Computed values

Formula & Case & Theory & Remark & Relative energy ΔE of the reactant complex (free gas + empty glass = 0) [eV] \\
\hline
hydrogenated amorphous silicon carbonitride (SiCN:H) with 21% H (modelled as Si46N32C26H28) & reaction Si-N + H2 → Si-H + H-N of one molecule with one Si-N bond, at one 1.87 Å bond picked for a low transition state, with the attacked Si bonded to 3 N and 1 C, and the leaving N to 3 Si at angles of 108° and 133° to the bond & rev-vdW-DF2 on r2SCAN+rVV10 geometries & not checked against measurements; the glass is a bond-switching model; this glass's gap and easiest reactions may be those of defects & 1.11 \\
GeSe2 in the amorphous state & reaction Se-Se + CH3OH → Se-OCH3 + H-Se of one molecule with one Se-Se bond, at one 2.36 Å bond picked for a low transition state, with the attacked Se bonded to 1 Ge and 1 Se, and the leaving Se to 1 Se and 1 Ge at an angle of 101° to the bond & PBE0-D3(BJ) on r2SCAN+rVV10 geometries & not checked against measurements; a learned potential made the glass & -0.32 \\
As2Se3 in the amorphous state & reaction As-Se + H2 → As-H + H-Se of one molecule with one As-Se bond, one bond chosen as representative, 2.42 Å long, coordination 3 Se at the attacked As and 2 As at the leaving Se, angle at that Se 91° & PBE0-D3(BJ) on r2SCAN+rVV10 geometries & not checked against measurements; a learned potential made the glass & -0.02 \\
organosilicate glass (SiCOH) in porous form (methyl:Si = 2:3, cell formula Si27C18O45H54) & reaction Si-CH3 + HBr → Si-Br + CH4 of one molecule with one Si-CH3 bond, one bond selected for low ETS, r = 1.84 Å, θ(Si–C–X) = 111°/111°/112°, nearest neighbors of attacked Si: 3 O and 1 C, of leaving C: 3 H and 1 Si & rev-vdW-DF2 on r2SCAN+rVV10 geometries & not checked against measurements; the glass is a bond-switching model & -0.44 \\
LaAlO3 in the amorphous state & reaction Al-O + H2 → Al-H + H-O of one molecule with one Al-O bond, for one 1.76 Å Al–O bond chosen for a low-energy transition state, attacked Al bonded to 4 O, leaving O bonded to 1 Al and 3 La at 84°, 123° and 131° to that bond & PBE0-D3(BJ) on r2SCAN+rVV10 geometries & not checked against measurements; a learned potential made the glass; other bonds change too; the search is unsure in glasses with a metal & 0.08 \\
amorphous Si36O75H6 cell representing SiO2 with one OH per six silicon atoms & reaction Si-OH + CH3OH → Si-OCH3 + H2O of one molecule with one Si-OH bond, for cleavage of one 1.62 Å bond chosen for its low final-state energy, with attack on Si bound to 4 O and the leaving-group O joining 1 H and 1 Si at 115° & r2SCAN+rVV10 & not checked against measurements; the glass is a bond-switching model & -0.76 \\